{"compound": "O4PoTe", "space_group": "P2_1/c, #14", "system": "carriers: electrons", "method": "HSE06 with spin-orbit coupling where it matters, over all directions", "electron effective mass [electron masses]": 1.07}
{"compound": "Sn12Ge11TeO48", "space_group": "P2/m", "method": "r2SCAN, without spin-orbit coupling, over all directions", "electron effective mass [electron masses]": 0.52}
{"compound": "Mg3BeS4 (magnesium beryllium sulfide)", "space_group": "Pmn2_1, #31", "method": "DFT-r2SCAN", "electron effective mass [electron masses]": 0.31}
{"compound": "Al3B4O12Tl", "space_group": "C2/c, #15", "method": "r2SCAN+rVV10", "electron effective mass [electron masses]": 0.77}
{"compound": "9R-CSi", "space_group": "R3m, #160", "method": "DFT-r2SCAN", "electron effective mass [electron masses]": 0.37, "experimental value": "CSi (phase not stated): electron mass 0.6 m_e (mean value)"}
{"compound": "O7P2Zn2", "space_group": "C2/c, #15", "system": "carriers: electrons", "method": "HSE06 with spin-orbit coupling where it matters, over all directions", "electron effective mass [electron masses]": 0.45}
{"compound": "Mg5Zn7O12 (magnesium zinc oxide)", "space_group": "Pm, #6", "method": "r2SCAN+rVV10", "electron effective mass [electron masses]": 0.30}
{"compound": "AsInO4", "space_group": "Cmcm, #63", "method": "r2SCAN+rVV10", "electron effective mass [electron masses]": 0.31}
{"compound": "Li5AlTe4 (lithium aluminum telluride)", "space_group": "Pmmn, #59", "method": "r2SCAN, over all directions", "electron effective mass [electron masses]": 0.65}
{"compound": "Cs3AuI2 (cesium gold iodide)", "space_group": "P4/mmm, #123", "method": "r2SCAN+rVV10", "electron effective mass [electron masses]": 0.68}
{"compound": "Ag31Cu16O64P15Pb2", "space_group": "P1, #1", "method": "r2SCAN, without spin-orbit coupling, over all directions", "electron effective mass [electron masses]": 5.39}
{"compound": "DyLuCu2O4 (dysprosium lutetium copper oxide)", "space_group": "R-3m, #166", "method": "r2SCAN, over all directions", "electron effective mass [electron masses]": 0.72}
{"compound": "Mg2ZnO3 (magnesium zinc oxide)", "space_group": "Cmcm, #63", "method": "r2SCAN, without spin-orbit coupling, over all directions", "electron effective mass [electron masses]": 0.33}
{"compound": "KNa3Sr2Te2I4", "space_group": "C2/m", "method": "r2SCAN+rVV10", "electron effective mass [electron masses]": 0.74}
{"compound": "As2S3", "space_group": "Pmn2_1, #31", "method": "r2SCAN+rVV10, without spin-orbit coupling, over all directions", "electron effective mass [electron masses]": 0.93}
{"compound": "BeSiB2N4", "space_group": "Pmn21", "method": "r2SCAN, without spin-orbit coupling, over all directions", "electron effective mass [electron masses]": 0.45}